compound  space group  system  method  remark  result  expt.
NaLiSc2S4  P3m1  -4.5% biaxial strain in the (0001) plane, other dimensions held  HSE06  -  mean NN distance 2.565 angstrom; minimum first-shell distance around Li 2.546 angstrom; distance from Li to its farthest first-shell neighbor 2.667 angstrom  -
intermetallic Zr6MnAu  Cmmm, no. 65  -  r2SCAN  -  density 8.089 g/cm³; mean NN distance 2.883 angstrom  -
intermetallic TmMn2Sn2  I4/mmm, no. 139  -  r2SCAN  doubtful  enthalpy of formation -0.3 eV per atom  -
palladium platinum nickel germanide PdPt2NiGe2  P3m1, no. 156  -  r2SCAN  -  lattice parameter a 4.008 angstrom; c-axis length 6.501 angstrom; density 12.86 g/cm³; mean NN distance 2.452 angstrom; minimum first-shell distance around Pt 2.475 angstrom; distance from Pt to its farthest first-shell neighbor 2.985 angstrom  -
intermetallic CoAgCu2  P2/m, no. 10  -  LDA  -  magnetic moment per atom 0.3 μB/atom  -
hafnium indium phosphide Hf3InP  Cmcm, no. 63  under uniaxial strain of +0.8% in the [010] direction  MACE-MPA-0 (machine-learned potential)  -  atomic volume 21 Å³/atom  -
Ti4ReCo  Cmmm  -  r2SCAN  -  atomic volume 15 Å³/atom  -
Fe5Pb  P4/mmm  -  r2SCAN  -  N(E) within ~0.2 eV of E_F 0.765 states/eV per atom; spin polarization around the Fermi energy -59.58 %; G_H 29.59 GPa; Hill-averaged Young's modulus 80.50 GPa; single-crystal elastic constant C11 162.3 GPa; single-crystal elastic constant C12 103.3 GPa  -
intermetallic PtLi7  Fm-3m, no. 225  (001) plane strained biaxially by +3%  PBEsol  -  theoretical energy gap 0.0 eV  -
intermetallic Pd5AuSn3  P6_3/mcm, no. 193  -  HSE06  -  minimum optical phonon frequency ω_min at the Γ point (imaginary modes negative) -32.11 1/cm  -
barium yttrium manganese phosphide BaYMn4P4  P4/mmm, no. 123  -  HSE06  -  theoretical energy gap 0.0 eV  -
Na2GeMoN4  I-4, no. 82  -  PBEsol  -  m_e* 0.68 m_e  -
intermetallic ZrTiZnGa  I-4m2, no. 119  (001) plane strained biaxially by -3.6%  r2SCAN  -  N(E) within ~0.2 eV of E_F 0.722 states/eV per atom; Fermi-surface average of v_F 3.986 10⁵ m/s; E(ε) − E(0) 19.90 meV per atom; average in-plane stress (tensile positive) -5.293 GPa  -
intermetallic Ti3Ru  Fm-3m, no. 225  -  r2SCAN  -  enthalpy of formation -0.4 eV per atom  -
intermetallic La2PdNiSn2  P-6m2, no. 187  -  PBEsol  -  enthalpy of formation -0.7 eV per atom  -
Co4RhNi  P-6m2  -  LDA  -  magnetic moment per atom 1.2 μB/atom  -
GaP  Pa-3  -  PET-OMAD-S (machine-learned potential)  -  G_H 53.36 GPa; Hill-averaged Young's modulus 129.7 GPa; single-crystal elastic constant C11 141.1 GPa; single-crystal elastic constant C12 43.38 GPa; single-crystal elastic constant C44 56.57 GPa; Poisson's ratio (Voigt–Reuss–Hill average) 0.215  GaP (F-43m): shear modulus 56.5 GPa, Young's modulus 142 GPa, Poisson's ratio 0.31 (single crystal)
strontium indium gallium oxide Sr2In3GaO8  R-3m, no. 166  -  HSE06  -  theoretical minimum direct band gap 3.283 eV  -
Li4HF3  Pm-3m  -0.75% uniaxial strain along [111]  HLE17  doubtful: the differences between the cells may be largely numerical noise or rounding  hole eff. mass (directional harmonic avg.) 2.911 m_e  -
VCrPt6  P4/mmm  -0.75% biaxial strain in the (001) plane  HSE06  -  atomic volume 15 Å³/atom  -
α-Bi2SeO5  Aem2, no. 39  biaxially strained by +4.5% in the (010) plane, cell otherwise fixed  HSE06+D3(BJ)  -  theoretical energy gap 4.2 eV  -
Ta2MnSe4  C2/m  spins 120° spiral  HSE06  -  largest single-site spin moment (m_max) 4.352 μB  -
intermetallic Y2Ir2Co  Immm, no. 71  -  PET-OMat-S (machine-learned potential)  -  minimum optical phonon frequency ω_min at the Γ point (imaginary modes negative) 78.21 1/cm  -
niobium sulfide Nb5S2  I4/mmm, no. 139  -  rVV10  -  minimum optical phonon frequency ω_min at the Γ point (imaginary modes negative) 55.44 1/cm  -